Formula; System; Method; Remark; Result
reaction Rh(EtCp)(CO)* → Rh(EtCp)* + CO* on Rh(111); -; r2SCAN+rVV10//rev-vdW-DF2; "this method puts whole depositions too far uphill; the slab's lower magnetic state isn't used"; reaction energy (each species adsorbed separately) -0.08 eV
amorphous HfO2 with 6.7 OH per nm²; "reaction [CH3S]* + HfCp(NMe2)3 → NMe2* + [CH3S]Hf(C5H5)(NMe2)2 (HfCp(NMe2)3 = (cyclopentadienyl)tris(dimethylamido)hafnium) at a full inhibitor layer of methanethiol (bound by MeSH + OH* → CH3S* + H2O; 3.3 per nm²), 1.19 nm² cell"; HSE06-D3(BJ)//r2SCAN+rVV10; "not checked against measurements; one patch of a glass that a learned potential made"; "reaction energy (from the separated reactants to the adsorbed products) -1.13 eV; reaction energy (from the separated reactants to the separated products) -0.06 eV"
AlCl2F(a) → AlClF(a) + Cl(a) on the Al-terminated (110) face of Al3Ta; -; r2SCAN+rVV10//rev-vdW-DF2; this method puts whole depositions too far uphill; reaction energy (each species adsorbed separately) 0.66 eV
reaction MoH2Cp2* + H* → MoHCp2* + H2* on Mo(321); -; rev-vdW-DF2; this method puts whole depositions too far uphill; reaction energy (each species adsorbed separately) -0.02 eV
Ti(CH3)2(a) → Ti(CH2)(CH3)(a) + H(a) on the Al-terminated (110) face of Al3Ti; -; RPBE//rev-vdW-DF2; this method puts whole depositions too far uphill; reaction energy (each species adsorbed separately) 0.42 eV
β-Si3N4(0001) with 6.0 OH/nm² and 6.0 NH/nm²; "reaction O-[C3H9Si]* + MoCl5 → O-MoCl4* + [C3H9Si]Cl at a full inhibitor layer of (dimethylamino)trimethylsilane (bound by SiMe3(NMe2) + H* → SiC3H9* + C2H7N; 2.0 per nm²), 1.50 nm² surface unit cell"; rev-vdW-DF2//r2SCAN+rVV10; "not checked against measurements; the separated products may be too high; the slab has a lower form"; reaction energy (from the separated reactants to the separated products) 0.32 eV
clean W(110); "reaction [S]* + HfCp(NMe2)3 → NMe2* + [S]Hf(C5H5)(NMe2)2* (HfCp(NMe2)3 = (cyclopentadienyl)tris(dimethylamido)hafnium) at a full inhibitor layer of butanethiol (bound by BuSH → C4H9* + S* + ½ H2; 2.7 per nm²), 1.48 nm² surface unit cell"; optB88-vdW//r2SCAN+rVV10; not checked against measurements; "reaction energy (from the separated reactants to the adsorbed products) 0.12 eV; reaction energy (from the separated reactants to the separated products) 2.95 eV"
a-Al2O3 with an OH site density of 7.2 sites/nm²; reaction OH* + AcOH → OAc* + H2O (AcOH = acetic acid), 1.11 nm² surface unit cell; r2SCAN+rVV10; "not checked against measurements; one patch of a glass that a learned potential made; other bonds change too; the slab has a lower form"; "reaction energy (from the separated reactants to the separated products) -0.63 eV; desorption energy of the gaseous product 0.39 eV"